crystal  symmetry  system  theory  result
palmierite-type Ba$_3$Nb$_2$O$_8$  R$\bar{3}$m  (0001) in-plane biaxial strain of +0.5%  HSE06+BSE  lowest direct exciton binding energy 1.220 eV; lowest optically allowed excitonic transition energy 5.087 eV; real part of the complex refractive index at 589 nm with excitonic effects 1.989
HP1-silicon(IV) sulfide  -  -  G0W0+BSE  lowest direct exciton binding energy 0.686 eV; real part of the complex refractive index at 589 nm with excitonic effects 2.207
C$_6$H$_{11}$NO$_5$  P1  +1.5% uniaxial deformation along [010], cell otherwise fixed  HSE06+BSE  lowest direct exciton binding energy 3.232 eV; lowest optically allowed excitonic transition energy 5.929 eV; real part of the complex refractive index at 589 nm with excitonic effects 1.651
Ba$_3$Sc$_4$O$_9$  R$\bar{3}$  -  HSE06+BSE  lowest direct exciton binding energy 0.463 eV; lowest optically allowed excitonic transition energy 4.835 eV; real part of the complex refractive index at 589 nm with excitonic effects 2.164
PN$_2$Cl$_5$  P1  -  G0W0+BSE  lowest direct exciton binding energy 3.043 eV; lowest optically allowed excitonic transition energy 5.006 eV; real part of the complex refractive index at 589 nm with excitonic effects 1.536
K$_2$NaGeOF$_5$  I4mm  (110) in-plane biaxial strain of +0.75%  G0W0+BSE  lowest direct exciton binding energy 1.882 eV; lowest optically allowed excitonic transition energy 5.374 eV; real part of the complex refractive index at 589 nm with excitonic effects 1.476
CB$_4$Cl$_6$O  R3m  under 1 GPa pressure  HSE06+BSE  lowest direct exciton binding energy 2.173 eV; real part of the complex refractive index at 589 nm with excitonic effects 1.897
wolframite indium orthotantalate  -  (010) in-plane biaxial strain of +2%  HSE06+BSE  lowest direct exciton binding energy 0.497 eV; reflectivity at 589 nm 14.89 %; refractive index at a wavelength of 589 nm 2.256
xenon(IV) fluoride  I4/m  under 4 GPa pressure  G0W0+BSE  lowest direct exciton binding energy 2.611 eV; lowest optically allowed excitonic transition energy 5.768 eV; real part of the complex refractive index at 589 nm with excitonic effects 1.727
C$_2$HgN$_2$O$_2$  Cmce  -  G0W0+BSE  lowest direct exciton binding energy 1.806 eV; lowest optically allowed excitonic transition energy 5.723 eV; real part of the complex refractive index at 589 nm with excitonic effects 1.790
C3H5N3O8  Cmc21  at 8 GPa  HSE06+BSE  lowest direct exciton binding energy 3.795 eV; lowest optically allowed excitonic transition energy 4.414 eV
SeOH2  Pca21  -  HSE06+BSE  lowest direct exciton binding energy 0.827 eV; real part of the complex refractive index at 589 nm with excitonic effects 2.229
anhydrous magnesium chloride  -  free-standing 2D crystal, in-plane strain: -0.5%, biaxial  HSE06+BSE  lowest direct exciton binding energy 1.839 eV; lowest optically allowed excitonic transition energy 5.677 eV
SrB$_2$O$_3$F$_2$  P31m  -  HSE06+BSE  lowest direct exciton binding energy 0.861 eV; lowest optically allowed excitonic transition energy 8.217 eV; real part of the complex refractive index at 589 nm with excitonic effects 1.663
K$_2$ScH$_5$  P4/mmm  lattice parameters set to K$_2$AlH$_5$ values  HSE06+BSE  lowest direct exciton binding energy 1.546 eV; lowest optically allowed excitonic transition energy 1.947 eV
MgZn$_2$Cl$_6$  C2/m  -2.25% equibiaxial strain in (001), other strain components zero  HSE06+BSE  lowest direct exciton binding energy 1.016 eV; real part of the complex refractive index at 589 nm with excitonic effects 1.983